NaCl-type LiH, (001) facet, 16.1 Å thick film
functional: r²SCAN
E_vac − E_CBM: 1.4 eV

CaAg₂P₂ (I4/mmm), (100) facet, 4.2 Å thick film
functional: SevenNet-l3i5 (machine-learned potential)
surface energy γ: 0.6 J/m^2